amorphous In-Ga-Zn-O (In:Ga:Zn = 3:1:2), O atom (neighbours In at 2.12 Å (which has 5 O), Zn at 2.15 Å (4 O), In at 2.17 Å (6 O), In at 2.29 Å (6 O)), defect-free, quenched sample 6, 1 eV broadening, energy scale calibrated to ZnO's measured peak by r²SCAN with a full core hole (remark: such values missed their lab check; a learned potential made the glass) → O K-edge onset energy (σ = 0.25 Mb) 531.51 eV, centre of gravity of the oxygen K-edge X-ray absorption spectrum over 528–548 eV 538.15 eV, energy of the 1st of 2 peaks in the oxygen K-edge X-ray absorption spectrum 532.9 eV, photon energy of O K-edge absorption peak 2 of 2 539.3 eV
amorphous InGaO_x (In/Ga = 1/1), O atom (neighbours Ga at 1.93 Å (which has 6 O), In at 2.09 Å (5 O), In at 2.12 Å (6 O)), defect-free, quenched sample 5, 1 eV broadening, energy scale calibrated to ZnO's measured peak by LAK with a full core hole on r²SCAN geometries (remark: such values missed their lab check; a learned potential made the glass) → O K-edge onset energy (σ = 0.25 Mb) 531.35 eV, centre of gravity of the oxygen K-edge X-ray absorption spectrum over 528–548 eV 538.36 eV, energy of the 1st of 2 peaks in the oxygen K-edge X-ray absorption spectrum 533.9 eV, photon energy of O K-edge absorption peak 2 of 2 541.1 eV
a-InGaZnO₄ (low density, 5.53 g/cc), O atom (neighbours In at 2.06 Å (which has 5 O), In at 2.07 Å (5 O), In at 2.23 Å (6 O)), defect-free, quenched sample 7, 1 eV broadening, energy scale calibrated to ZnO's measured peak by LAK with a full core hole on r²SCAN geometries (remark: such values missed their lab check; a learned potential made the glass) → O K-edge onset energy (σ = 0.25 Mb) 531.36 eV, centre of gravity of the oxygen K-edge X-ray absorption spectrum over 528–548 eV 538.08 eV, energy of the 1st of 2 peaks in the oxygen K-edge X-ray absorption spectrum 533.1 eV, photon energy of O K-edge absorption peak 2 of 2 536.9 eV
amorphous InGaO_x (In/Ga = 2/1), O atom (neighbours Ga at 2.08 Å (which has 5 O), In at 2.14 Å (6 O), In at 2.19 Å (6 O), In at 2.22 Å (6 O)), defect-free, quenched sample 6, 1 eV broadening, energy scale calibrated to ZnO's measured peak by LAK with a full core hole on r²SCAN geometries (remark: such values missed their lab check; a learned potential made the glass) → O K-edge onset energy (σ = 0.25 Mb) 531.83 eV, centre of gravity of the oxygen K-edge X-ray absorption spectrum over 528–548 eV 538.32 eV, energy of the 1st of 2 peaks in the oxygen K-edge X-ray absorption spectrum 533.6 eV, photon energy of O K-edge absorption peak 2 of 2 538.4 eV
amorphous In-Ga-Zn oxide (In:Ga:Zn = 3:1:1), O atom (neighbours Ga at 1.86 Å (which has 4 O), Zn at 2.06 Å (5 O), In at 2.34 Å (6 O), In at 2.48 Å (5 O)), defect-free, quenched sample 6, 1 eV broadening, energy scale calibrated to ZnO's measured peak by r²SCAN with half a core hole (remark: such values missed their lab check; a learned potential made the glass) → O K-edge onset energy (σ = 0.25 Mb) 531.65 eV, centre of gravity of the oxygen K-edge X-ray absorption spectrum over 528–548 eV 538.54 eV, energy of the 1st of 3 peaks in the oxygen K-edge X-ray absorption spectrum 534.4 eV, photon energy of O K-edge absorption peak 2 of 3 538.0 eV, O K-edge photoabsorption peak location (no. 3 of 3) 545.0 eV
amorphous InGaO_x (In/Ga = 1/2), O atom (neighbours Ga at 1.83 Å (which has 5 O), Ga at 1.93 Å (5 O), In at 2.16 Å (6 O)), defect-free, quenched sample 6, 1 eV broadening, energy scale calibrated to ZnO's measured peak by r²SCAN with half a core hole (remark: such values missed their lab check; a learned potential made the glass) → O K-edge onset energy (σ = 0.25 Mb) 532.47 eV, centre of gravity of the oxygen K-edge X-ray absorption spectrum over 528–548 eV 539.13 eV, energy of the 1st of 3 peaks in the oxygen K-edge X-ray absorption spectrum 535.9 eV, photon energy of O K-edge absorption peak 2 of 3 538.7 eV, O K-edge photoabsorption peak location (no. 3 of 3) 543.2 eV
amorphous GaZnO_x (Ga/Zn = 2/1), O atom (neighbours Ga at 1.82 Å (which has 4 O), Zn at 1.93 Å (4 O), Zn at 1.94 Å (4 O)), defect-free, quenched sample 2, 1 eV broadening, energy scale calibrated to ZnO's measured peak by LAK with a full core hole on r²SCAN geometries (remark: such values missed their lab check; a learned potential made the glass) → O K-edge onset energy (σ = 0.25 Mb) 532.31 eV, centre of gravity of the oxygen K-edge X-ray absorption spectrum over 528–548 eV 538.30 eV, energy of the 1st of 2 peaks in the oxygen K-edge X-ray absorption spectrum 535.0 eV, photon energy of O K-edge absorption peak 2 of 2 542.5 eV
amorphous In-Ga-Zn oxide (In:Ga:Zn = 1:4:1), O atom (of a hydroxyl; neighbours Ga at 1.90 Å (which has 4 O), Ga at 2.05 Å (5 O); H at 0.984 Å; 0.98 Å from the defect) at interstitial H (charge +1; as a hydroxyl; nearest metals Ga at 2.4 Å, Ga at 2.4 Å, Ga at 2.8 Å, Zn at 3.0 Å and Ga at 3.1 Å), 1 eV broadening, energy scale calibrated to ZnO's measured peak by r²SCAN with a full core hole (remark: such values missed their lab check; a learned potential made the glass) → O K-edge onset energy (σ = 0.25 Mb) 533.97 eV, centre of gravity of the oxygen K-edge X-ray absorption spectrum over 528–548 eV 539.33 eV, energy of the sole O K-edge XANES peak 536.8 eV
amorphous InZnO_x (In/Zn = 1/5), O atom (of a hydroxyl; neighbours Zn at 1.99 Å (which has 4 O), Zn at 2.04 Å (4 O), Zn at 2.10 Å (5 O); H at 0.966 Å; 0.97 Å from the defect) at interstitial H (charge +1; as a hydroxyl; nearest metals Zn at 2.3 Å, Zn at 2.4 Å, Zn at 2.4 Å, Zn at 2.5 Å and Zn at 2.9 Å), 1 eV broadening, energy scale calibrated to ZnO's measured peak by r²SCAN with half a core hole (remark: such values missed their lab check; a learned potential made the glass; includes a lasting rearrangement of the glass) → O K-edge onset energy (σ = 0.25 Mb) 533.78 eV, centre of gravity of the oxygen K-edge X-ray absorption spectrum over 528–548 eV 540.35 eV, energy of the 1st of 5 peaks in the oxygen K-edge X-ray absorption spectrum 536.3 eV, photon energy of O K-edge absorption peak 2 of 5 538.2 eV, O K-edge photoabsorption peak location (no. 3 of 5) 540.0 eV, energy position of peak 4 of 5 in the O K-edge X-ray absorption near-edge structure 542.6 eV
amorphous InGaO_x (In/Ga = 3/1), O atom (neighbours In at 2.19 Å (which has 6 O), In at 2.23 Å (6 O), In at 2.29 Å (6 O), In at 2.36 Å (6 O)), defect-free, quenched sample 6, 1 eV broadening, energy scale calibrated to ZnO's measured peak by LAK with a full core hole on r²SCAN geometries (remark: such values missed their lab check; a learned potential made the glass) → O K-edge onset energy (σ = 0.25 Mb) 531.08 eV, centre of gravity of the oxygen K-edge X-ray absorption spectrum over 528–548 eV 538.05 eV, energy of the 1st of 4 peaks in the oxygen K-edge X-ray absorption spectrum 532.4 eV, photon energy of O K-edge absorption peak 2 of 4 538.7 eV, O K-edge photoabsorption peak location (no. 3 of 4) 542.4 eV, energy position of peak 4 of 4 in the O K-edge X-ray absorption near-edge structure 545.0 eV